{"compound": "TeS", "space_group": "C2", "method": "PET-OMAD-S+D3(BJ) (machine-learned potential)", "remark": "doubtful: it relaxed to a cell whose proportions differ from the given one's by over 8%", "Voigt–Reuss–Hill shear modulus [GPa]": 16.53, "aggregate Young's modulus Y (VRH) [GPa]": 42.53, "Poisson's ratio (Voigt–Reuss–Hill average)": 0.286}